{"compound": "diamond cubic Si", "space_group": "Fd-3m", "system": "Au on Si's site next to interstitial Na, charge +1, spin 1/2, about Cs symmetry, nucleus: Si with 4 Si at 2.33 to 2.36 Å, 2.33 Å from the atom with the most spin, mean of 2 alike", "method": "HSE", "remark": "the ground state is unsure; the isotropic part lacks core polarization", "²⁹Si principal hyperfine coupling constant (smallest in magnitude) [MHz]": -1.39, "²⁹Si hyperfine parameter A2 (principal values ordered by magnitude) [MHz]": -2.64, "²⁹Si principal hyperfine coupling constant of largest magnitude [MHz]": -14.5}
{"compound": "4H-SiC", "system": "pair made of Sc incorporated on the Si sublattice and Be incorporated on the Si sublattice, 4H polytype, charge -2, spin 1/2, on the hexagonal site of Si and the quasi-cubic site of Si, about Cs symmetry, nucleus: Si with 4 C at 1.83 to 1.90 Å, 1.83 Å from the atom with the most spin, mean of 2 alike", "method": "HSE", "remark": "the isotropic part lacks core polarization", "²⁹Si principal hyperfine coupling constant (smallest in magnitude) [MHz]": 30.3, "²⁹Si hyperfine parameter A2 (principal values ordered by magnitude) [MHz]": 30.7, "²⁹Si principal hyperfine coupling constant of largest magnitude [MHz]": 31.9}